DFT results

ordered Mg$_{0.25}$Cd$_{0.5}$Zn$_{0.125}$Hg$_{0.125}$Te (space group Imm2, no. 44) | r2SCAN+D4 (remark: doubtful: it includes the strain energy of another functional's geometry) | energy of mixing from MgCd2ZnTe4 and MgCd2HgTe4 in the Amm2 structure 0.195 meV/atom